Task: estimate the optB86b-vdW result for a parallel bilayer of H-WTe2 on HfS2 in AbC CaC stacking (stacking order: bottom → top, anions: uppercase, in-plane lattices: strained to match) (remark: not checked against measurements; rough, as the gap is nearly or fully closed).
Answer: electrostatic potential step (vacuum above minus below) 468.4 mV

Q: What does HSE06-D3(BJ) on r2SCAN+rVV10 geometries give for a bilayer of GaSe-type GaInSe2 (Se-In-Ga-Se from the bottom) on ZrSe2 in AbC BaaB stacking (stacking order: bottom → top, anions: uppercase, in-plane lattices: strained to match) (remark: not checked against measurements)?
A: The electrostatic potential step (vacuum above minus below) is 255.5 mV.